First-principles data

Within r2SCAN meta-GGA, the (001) surface of Sn in Cmce (6.5 Å film) (remark: doubtful) is found to have a density of states within about 0.2 eV of the Fermi energy of 0.541 states/eV per atom. A (100)-oriented surface of orthorhombic PtSi (13.9 Å slab) was studied in r2SCAN meta-GGA, where its density of states within about 0.2 eV of the Fermi energy equals 0.259 states/eV per atom. Within DFT (PBE), L10 PdPt in P4/mmm is found to have a density of states within about 0.2 eV of the Fermi energy of 1.803 states/eV per atom and a mean Fermi speed of 3.383 10⁵ m/s. Within vdW-DF-C09, a (0001) slab of HfSn₂ (ca. 13 Å thick) is found to have a density of states within about 0.2 eV of the Fermi energy of 0.559 states/eV per atom. BaPtSi₃ in I4mm was studied in DFT-LDA, where its density of states within about 0.2 eV of the Fermi energy equals 0.345 states/eV per atom. Within DFT (PBEsol), a (0001)-oriented surface of Bi-I (15.3 Å slab) (remark: doubtful) is found to have a density of states within about 0.2 eV of the Fermi energy of 0.142 states/eV per atom. A (001)-oriented surface of cubic TiC (13.0 Å slab) was studied in DFT (PBE), where its density of states within about 0.2 eV of the Fermi energy equals 0.135 states/eV per atom. Within DFT-LDA, a (010)-oriented surface of CoNiB₂ in Amm2 (5.8 Å slab) is found to have a density of states within about 0.2 eV of the Fermi energy of 0.688 states/eV per atom. A (100)-oriented surface of MnCoSi in Pnma (8.4 Å slab) was studied in DFT (PBEsol), where its density of states within about 0.2 eV of the Fermi energy equals 0.729 states/eV per atom, its spin polarization near EF equals -22.03 % and its maximum spin magnetic moment on a single atom equals 3.261 Bohr magnetons. Within DFT (PBEsol), a (100)-oriented surface of V₃RuCo₂Si₃ in Imm2 (3.9 Å slab) is found to have a density of states within about 0.2 eV of the Fermi energy of 1.127 states/eV per atom. Within DFT (PBE), a (001)-oriented surface of anti-rutile Ti₂N (6.0 Å slab) is found to have a density of states within about 0.2 eV of the Fermi energy of 1.079 states/eV per atom. Within DFT (PBE), HfTiSi₂ in Pmn2₁ is found to have a density of states within about 0.2 eV of the Fermi energy of 0.274 states/eV per atom. Within rev-vdW-DF2, a (100)-oriented surface of Si₃CGe₂ in I4̄m2 (7.2 Å slab) is found to have a density of states within about 0.2 eV of the Fermi energy of 0.234 states/eV per atom. Within DFT (PBE), the (111) surface of MgCd3 in Pm-3m (5.1 Å film) is found to have a density of states within about 0.2 eV of the Fermi energy of 0.353 states/eV per atom. Within DFT-LDA, a 2D form of HfZrTiSe₆ in Cm (2-layer stack) (remark: doubtful) is found to have a density of states within about 0.2 eV of the Fermi energy of 0.141 states/eV per atom. rock-salt TiN in Fm-3m was studied in DFT-LDA, where its density of states within about 0.2 eV of the Fermi energy equals 0.421 states/eV per atom and its mean Fermi speed equals 7.070 10⁵ m/s. Within DFT-LDA, a (101)-oriented surface of MnSn₂ in I4/mcm (10.3 Å slab) is found to have a density of states within about 0.2 eV of the Fermi energy of 0.703 states/eV per atom, a spin polarization near EF of -21.12 % and a maximum spin magnetic moment on a single atom of 2.571 Bohr magnetons. A (100)-oriented surface of PdNiGeSi in Pmn2₁ (3.4 Å slab) was studied in DFT (PBE), where its density of states within about 0.2 eV of the Fermi energy equals 0.478 states/eV per atom. Ta2RuCo in P4/mmm was studied in r2SCAN meta-GGA (remark: not the ground state), where its density of states within about 0.2 eV of the Fermi energy equals 0.553 states/eV per atom, its mean Fermi speed equals 3.828 10⁵ m/s, its spin polarization near EF equals 12.51 % and its maximum spin magnetic moment on a single atom equals 1.708 Bohr magnetons. A (001)-oriented surface of Ga-I (9.3 Å slab) was studied in DFT (PBE), where its density of states within about 0.2 eV of the Fermi energy equals 0.337 states/eV per atom. Nb₂CTe in Imm2 was studied in DFT (PBEsol), where its density of states within about 0.2 eV of the Fermi energy equals 0.347 states/eV per atom and its mean Fermi speed equals 3.222 10⁵ m/s. A (100)-oriented surface of TaRuO₄ in Cmmm (6.4 Å slab) was studied in DFT (PBE), where its density of states within about 0.2 eV of the Fermi energy equals 0.805 states/eV per atom. Within DFT (PBE), a (110)-oriented surface of TiVMnCo in P4mm (8.3 Å slab) is found to have a density of states within about 0.2 eV of the Fermi energy of 0.817 states/eV per atom and a maximum spin magnetic moment on a single atom of 0.002 Bohr magnetons. A (001)-oriented surface of Ta₃V₂C₅ in Immm (15.3 Å slab) was studied in DFT (PBEsol), where its density of states within about 0.2 eV of the Fermi energy equals 0.534 states/eV per atom. Within rVV10, a 2D form of NbMoS₄ in Cm (2-layer stack) is found to have a density of states within about 0.2 eV of the Fermi energy of 0.555 states/eV per atom. Within DFT (PBEsol), rhombohedral Sb (remark: doubtful) is found to have a density of states within about 0.2 eV of the Fermi energy of 0.086 states/eV per atom. A (101̄0)-oriented surface of Ti₂Ga in P6₃/mmc (15.5 Å slab) was studied in DFT (PBEsol), where its density of states within about 0.2 eV of the Fermi energy equals 1.421 states/eV per atom. FeNiTlS₂ in I4̄m2 was studied in DFT (PBEsol) (remark: not the ground state), where its density of states within about 0.2 eV of the Fermi energy equals 0.570 states/eV per atom, its spin polarization near EF equals 45.53 % and its maximum spin magnetic moment on a single atom equals 1.622 Bohr magnetons. Within DFT-LDA, a (100)-oriented surface of LaNiBN in P4/nmm (5.6 Å slab) is found to have a density of states within about 0.2 eV of the Fermi energy of 0.529 states/eV per atom. The (100) surface of Ca2CuO2Cl2 in I4/mmm (7.7 Å film) was studied in DFT (PBE), where its density of states within about 0.2 eV of the Fermi energy equals 0.324 states/eV per atom. Within DFT (PBEsol), a (112̄0)-oriented surface of Ag₃Al₄ in R3m (4.4 Å slab) is found to have a density of states within about 0.2 eV of the Fermi energy of 0.373 states/eV per atom. A (110) slab of NaYAgIn (~8 Å thick, outermost In replaced by Tl) was studied in DFT-LDA, where its density of states within about 0.2 eV of the Fermi energy equals 0.827 states/eV per atom.